First-principles data

a-SiOₓ (x = 1.5, Si44O66 model), one Ar atom, at one cell's bottleneck, in a ring of 8 Si and 7 O atoms, centred 2.11 Å from the nearest atom of the undisturbed glass, closest contact Ar to O 2.58 Å by r2SCAN+rVV10 (remark: not checked against measurements; the glass is a bond-switching model) => barrier to permeation (highest point of the easiest path through the glass, relative to the free gas) 1.14 eV, barrier to diffusion (highest point of the easiest path through the glass, relative to the lowest site) 1.40 eV, zero-point correction to the barrier to permeation 0.03 eV
amorphous ZnSnO3 network, one Ne atom, at one cell's bottleneck, in a ring of 4 Sn, 1 Zn and 5 O atoms, centred 1.63 Å from the nearest atom of the undisturbed glass, closest contact Ne to O 2.20 Å by r2SCAN on r2SCAN+rVV10 geometries (remark: not checked against measurements; a learned potential made the glass; the energy may include a settling of the glass) => barrier to permeation (highest point of the easiest path through the glass, relative to the free gas) 2.28 eV
amorphous Nb2O5 network, one N2 molecule, at one cell's bottleneck, in a ring of 7 Nb and 7 O atoms, centred 2 Å from the nearest atom of the undisturbed glass, closest contact N to O 2.38 Å by r2SCAN+rVV10 (remark: not checked against measurements; a learned potential made the glass; bonds of the glass change; a lower path may be missing) => barrier to permeation (highest point of the easiest path through the glass, relative to the free gas) 2.14 eV, zero-point correction to the barrier to permeation 0.06 eV
amorphous La2Si2O7 network, one Ar atom, at one cell's bottleneck, in a ring of 3 La, 2 Si and 5 O atoms, centred 1.73 Å from the nearest atom of the undisturbed glass, closest contact Ar to La 2.68 Å by r2SCAN+rVV10 (remark: not checked against measurements; a learned potential made the glass; bonds of the glass change; one of the path's saddles is unconfirmed, so the barrier may be too low) => barrier to permeation (highest point of the easiest path through the glass, relative to the free gas) 2.61 eV, barrier to diffusion (highest point of the easiest path through the glass, relative to the lowest site) 1.97 eV, zero-point correction to the barrier to permeation 0.03 eV
a-Si:H supercell of composition H12Si108 (hydrogen atomic fraction 10%), one Ar atom, at one cell's bottleneck, in a ring of 11 Si atoms, centred 2.18 Å from the nearest atom of the undisturbed glass, closest contact Ar to Si 2.61 Å by r2SCAN on r2SCAN+rVV10 geometries (remark: not checked against measurements; a learned potential made the glass) => barrier to permeation (highest point of the easiest path through the glass, relative to the free gas) 5.52 eV, barrier to diffusion (highest point of the easiest path through the glass, relative to the lowest site) 5.22 eV
silicon-rich hydrogenated amorphous silicon nitride (SiN:H) with 13% H (modelled as Si52N56H16), one NH3 molecule, at one cell's bottleneck, centred 1.74 Å from the nearest atom of the undisturbed glass, closest contact H to N 1.57 Å by rev-vdW-DF2 on r2SCAN+rVV10 geometries (remark: not checked against measurements; the glass is a bond-switching model; for the intact gas, which may also react with the glass; the gas reacts beyond the saddle; a lower path may be missing) => barrier to permeation (highest point of the easiest path through the glass, relative to the free gas) 4.30 eV, barrier to diffusion (highest point of the easiest path through the glass, relative to the lowest site) 4.82 eV
amorphous Hf2Si2O5N2 network, one He atom, at one cell's bottleneck, in a ring of 3 Hf, 2 Si, 2 N and 3 O atoms, centred 1.93 Å from the nearest atom of the undisturbed glass, closest contact He to O 2.08 Å by PBE0-D3(BJ) on r2SCAN+rVV10 geometries (remark: not checked against measurements; a learned potential made the glass) => barrier to permeation (highest point of the easiest path through the glass, relative to the free gas) 0.81 eV, barrier to diffusion (highest point of the easiest path through the glass, relative to the lowest site) 0.83 eV
amorphous TiO2 network, one N2 molecule, at one cell's bottleneck, in a ring of 6 Ti and 6 O atoms, centred 1.52 Å from the nearest atom of the undisturbed glass, closest contact N to Ti 2.09 Å by PBE0-D3(BJ) on r2SCAN+rVV10 geometries (remark: not checked against measurements; a learned potential made the glass; bonds of the glass change; one of the path's saddles is unconfirmed, so the barrier may be too low; a lower path may be missing) => barrier to permeation (highest point of the easiest path through the glass, relative to the free gas) 4.21 eV, barrier to diffusion (highest point of the easiest path through the glass, relative to the lowest site) 2.83 eV